DFT results

According to r2SCAN+rVV10, Re(0001)/CaAgAs(10-10) has a shortest nearest-neighbour distance across the interface of 2.53 angstrom and an interface dipole barrier of 1.28 eV.
According to r2SCAN+rVV10, I4/mcm Ta2Ni(110) on Pnma SrCaSn(001) has a shortest nearest-neighbour distance across the interface of 2.77 angstrom and an interface dipole barrier of 1.44 eV.
According to r2SCAN+rVV10, Nb2AlC(0001)/MoO3(100) has a shortest nearest-neighbour distance across the interface of 1.98 angstrom and an interface dipole barrier of -1.75 eV.
At the r2SCAN+rVV10 level, Sr(10-10)/InP(110), lattice match 4 shows a shortest nearest-neighbour distance across the interface of 2.89 angstrom and an interface dipole barrier of -1.66 eV.
According to r2SCAN+rVV10, Im-3m Ta(111) on P-3m1 La2O2S(0001) has a shortest nearest-neighbour distance across the interface of 2.02 angstrom and an interface dipole barrier of 1.61 eV.
According to r2SCAN+rVV10, Mg(10-11)/RbLaS2(10-14) has a shortest nearest-neighbour distance across the interface of 2.56 angstrom and an interface dipole barrier of 1.55 eV.
At the r2SCAN+rVV10 level, monoclinic MoO2(010)/LiO(0001) shows a shortest nearest-neighbour distance across the interface of 1.86 angstrom and an interface dipole barrier of 3.23 eV.
According to r2SCAN+rVV10, Li2Se(110)/Y3Al5O12(110) has a shortest nearest-neighbour distance across the interface of 1.83 angstrom.
At the r2SCAN+rVV10 level, Hf(10-10)/c-BN(110) shows a shortest nearest-neighbour distance across the interface of 2.10 angstrom and an interface dipole barrier of -1.10 eV.
According to r2SCAN+rVV10, Ag(111)/MgGeN2(010) has a shortest nearest-neighbour distance across the interface of 2.34 angstrom and an interface dipole barrier of 0.242 eV.
At the r2SCAN+rVV10 level, Cu(111)/CaCd2P2(0001) shows a shortest nearest-neighbour distance across the interface of 2.49 angstrom and an interface dipole barrier of 1.41 eV.
At the r2SCAN+rVV10 level, ScNi2(110)/AlTaO4(010) shows a shortest nearest-neighbour distance across the interface of 1.91 angstrom and an interface dipole barrier of 0.756 eV.
According to r2SCAN+rVV10, P-3m1 NiTe2(0001) on P2/c YTaO4(010) has a shortest nearest-neighbour distance across the interface of 3.05 angstrom and an interface dipole barrier of -0.316 eV.
At the r2SCAN+rVV10 level, Si(111)/SiO2(100) [P41212], lattice match 2 shows a shortest nearest-neighbour distance across the interface of 1.66 angstrom.
At the r2SCAN+rVV10 level, Pd2Si(10-10)/AlGaAs2(100) [zincblende (110)] shows a shortest nearest-neighbour distance across the interface of 2.39 angstrom and an interface dipole barrier of -0.0616 eV.
According to r2SCAN+rVV10, TiSi(110)/Zn3Mo2O9(001) has a shortest nearest-neighbour distance across the interface of 1.69 angstrom and an interface dipole barrier of -0.272 eV.
According to r2SCAN+rVV10, ScS(100)/BaGeO3(001) has a shortest nearest-neighbour distance across the interface of 2.12 angstrom and an interface dipole barrier of 1.50 eV.
At the r2SCAN+rVV10 level, TiAlN2(001) [rock salt (100)]/LiCoO2(10-14) shows a shortest nearest-neighbour distance across the interface of 1.94 angstrom and an interface dipole barrier of -1.65 eV.
At the r2SCAN+rVV10 level, ZnO(11-20)/La2Sn2O7(100) shows a shortest nearest-neighbour distance across the interface of 1.88 angstrom.
At the r2SCAN+rVV10 level, PdCoO2(0001)/trigonal GeO2(10-11) shows a shortest nearest-neighbour distance across the interface of 1.96 angstrom.
At the r2SCAN+rVV10 level, PtSb(10-10)/cubic La2O3(110) shows a shortest nearest-neighbour distance across the interface of 2.01 angstrom and an interface dipole barrier of 2.58 eV.
According to r2SCAN+rVV10, Ta2Se3(10-1)/orthorhombic BaTiO3(010) has a shortest nearest-neighbour distance across the interface of 1.92 angstrom and an interface dipole barrier of 0.934 eV.
At the r2SCAN+rVV10 level, hexagonal NbN(10-10)/RbNdSe2(10-14) shows a shortest nearest-neighbour distance across the interface of 2.95 angstrom and an interface dipole barrier of 0.948 eV.
At the r2SCAN+rVV10 level, Cu3Au(100)/CdP2(100) shows a shortest nearest-neighbour distance across the interface of 2.31 angstrom and an interface dipole barrier of 0.704 eV.